DFT results

beta-trisilicon tetranitride, C(Si)–Va(Si) center, charge 0, spin 1, about C1 symmetry, nucleus: N with 2 Si at 1.70 to 1.72 Å, with the most spin; HSE06 (remark: the ground state is unsure); isotropic hyperfine parameter A_iso of ¹⁴N: 21.1 MHz; dipolar hyperfine coupling T of ¹⁴N (A∥ = A_iso + 2T): 17.8 MHz; ¹⁴N quadrupole coupling constant e²qQ/h: 4.26 MHz; quadrupolar asymmetry parameter ηQ: 0.60; integrated spin magnetization in the atom's Voronoi volume: 0.758 electrons; spin-up minus spin-down s occupation in the atom's PAW sphere: 0.024 electrons
GaN (gallium(III) nitride), Va(Ga)–H(i) center, charge -1, spin 1/2, about C1 symmetry, nucleus: N with 4 Ga at 1.95 to 1.96 Å, 2.98 Å from the atom with the most spin, the lower in isotropic coupling's size of 2 such; r2SCAN on HSE06 geometries (remark: in a test radical the isotropic part was over 25% off the all-electron value); isotropic hyperfine parameter A_iso of ¹⁴N: 4.71 MHz; dipolar hyperfine coupling T of ¹⁴N (A∥ = A_iso + 2T): 2.08 MHz
wurtzite ZnO (P63mc), N on O's site next to N on O's site, charge -1, spin 1/2, about Cs symmetry, nucleus: N with 4 Zn at 1.93 to 1.96 Å, part of the defect and with the most spin, mean of 2 alike; HSE06; isotropic hyperfine parameter A_iso of ¹⁴N: 19.3 MHz; dipolar hyperfine coupling T of ¹⁴N (A∥ = A_iso + 2T): 19.4 MHz; ¹⁴N quadrupole coupling constant e²qQ/h: 3.20 MHz; quadrupolar asymmetry parameter ηQ: 0.05; integrated spin magnetization in the atom's Voronoi volume: 0.398 electrons; spin-up minus spin-down s occupation in the atom's PAW sphere: 0.012 electrons
sinoite (disilicon dinitride oxide), point defect Zn(Si), charge -1, spin 1/2, about C1 symmetry, nucleus: N with 2 Si at 1.65 to 1.67 Å and 1 Zn at 1.93 Å, 3.02 Å from the atom with the most spin; DD-PBE0 on HSE06 geometries; isotropic hyperfine parameter A_iso of ¹⁴N: 11.0 MHz; dipolar hyperfine coupling T of ¹⁴N (A∥ = A_iso + 2T): 2.38 MHz; ¹⁴N quadrupole coupling constant e²qQ/h: -1.69 MHz; integrated spin magnetization in the atom's Voronoi volume: 0.044 electrons
monoclinic HfO2 (P21/c), F on O's site next to N on O's site, charge -1, spin 1/2, on the O site with 4 Hf at a mean 2.20 Å and the O site with 3 Hf at a mean 2.08 Å, about C1 symmetry, nucleus: N with 4 Hf at 2.11 to 2.19 Å, part of the defect, 4.56 Å from the atom with the most spin; DD-PBE0 on HSE06 geometries; isotropic hyperfine parameter A_iso of ¹⁴N: 0.22 MHz; dipolar hyperfine coupling T of ¹⁴N (A∥ = A_iso + 2T): 0.07 MHz; ¹⁴N quadrupole coupling constant e²qQ/h: 0.42 MHz; integrated spin magnetization in the atom's Voronoi volume: 0.001 electrons
AlN (aluminium nitride), point defect As(N), charge +2, spin 1, about Cs symmetry, nucleus: N with 4 Al at 1.85 to 1.90 Å, 3.02 Å from the atom with the most spin; r2SCAN on HSE06 geometries (remark: in a test radical the isotropic part was over 25% off the all-electron value); isotropic hyperfine parameter A_iso of ¹⁴N: 4.46 MHz; dipolar hyperfine coupling T of ¹⁴N (A∥ = A_iso + 2T): 2.16 MHz
h-BN (P63/mmc), interstitial H, at the measured lattice, charge 0, spin 1/2, about C3v symmetry, nucleus: N with 3 B at 1.45 Å, 3.26 Å from the atom with the most spin, mean of 3 alike; DD-PBE0 on HSE06 geometries (remark: this charge is never the stable one); isotropic hyperfine parameter A_iso of ¹⁴N: 0.46 MHz; dipolar hyperfine coupling T of ¹⁴N (A∥ = A_iso + 2T): 0.63 MHz; ¹⁴N quadrupole coupling constant e²qQ/h: -0.08 MHz; integrated spin magnetization in the atom's Voronoi volume: 0.012 electrons
beta-gallia (No. 12), N(O)–H(i) center, charge +1, spin 1/2, on the O site with 3 Ga at a mean 1.87 Å, about C1 symmetry, nucleus: N with 3 Ga at 1.87 to 1.96 Å, part of the defect and with the most spin; r2SCAN on HSE06 geometries (remark: this charge is never the stable one; in a test radical the isotropic part was over 25% off the all-electron value); isotropic hyperfine parameter A_iso of ¹⁴N: 61.8 MHz; dipolar hyperfine coupling T of ¹⁴N (A∥ = A_iso + 2T): 41.1 MHz
Si (elemental silicon), Sb(Si)–N(i) center, charge +1, spin 1/2, about Cs symmetry, nucleus: N with 3 Si at 1.73 to 1.77 Å, part of the defect, 1.73 Å from the atom with the most spin; PBEsol on HSE06 geometries (remark: sensitive to the k-mesh; rough, as it's sensitive to the k-mesh); isotropic hyperfine parameter A_iso of ¹⁴N: 2.24 MHz; dipolar hyperfine coupling T of ¹⁴N (A∥ = A_iso + 2T): 0.54 MHz